Simulation summary

compound  space group  system  method  result
Be1 Cu1 P1  F-43m  -  HSEsol  cell volume per atom 12 Å³/atom
TiPdGe  F-43m  interstitial H  r²SCAN, against HSE06's band edges  donor ionisation energy (EC − ED) 0.24 eV; acceptor energy level EA measured from the top of the valence band 0.74 eV; trap depth of the deepest defect level, relative to the nearest band edge 0.24 eV
In2SiSe4  I222  -  the study of doping limits (r²SCAN+rVV10, against HSE06's band edges)  p-type dopability limit above the valence band edge 0.49 eV; n-type doping limit below the CBM 1.03 eV; min(n-type doping limit below CBM, p-type doping limit above VBM) 0.49 eV
C6 Na1 Ta6(001) surface  I4/mmm  -  DFT-r2SCAN  vacuum work function 2.6 eV
Bi1 La1 O4  C2/c  -  DFT-HSE06  calculated smallest direct band-gap energy Eg,dir 2.47 eV
Co2Ni7Si3  P4/mmm  -  DFT-r2SCAN  formation enthalpy -0.4 eV/atom
Ca1 Co1 Ru1 Si2  P4/nmm  -  DFT-r2SCAN  mass per unit volume 5.42 g/cm^3; formation energy with respect to competing phases 129 meV/atom; E_coh per atom 5.03 eV/atom; N(EF) 0.69 per eV per atom
Mg2ZnTe3  Cc  -  DFT-HSE06  calculated band gap 2.9 eV